DFT results

Compound; Space group; System; Method; Result
Hf2ZrNi2Si3; C2/m; Ga substituting for Si (next to 1 Hf, 3 Ni, 1 Si and 4 Zr), 8.33% Ga; DFT-HSE06; electronic density of states near the Fermi level (within about 0.4 eV) 0.372 states/eV per atom
In3Al2As5; C2/m; neutral As vacancy (site 1 of 3), 30-atom cell; DFT-PBEsol; electronic density of states near the Fermi level (within about 0.4 eV) 0.364 states/eV per atom
hexagonal Co7 P4; P-6m2, no. 187; -; DFT-r2SCAN; "electronic density of states near the Fermi level (within about 0.4 eV) 0.510 states/eV per atom; spin polarization ratio near the Fermi energy -31.64 %; largest local magnetic moment (spin contribution) 1.532 μB"
orthorhombic Ge3 In2 N8 Zn3; Cmm2, no. 35; neutral V_In center (site 2 of 2), 32-atom supercell; DFT-PBEsol; electronic density of states near the Fermi level (within about 0.4 eV) 0.250 states/eV per atom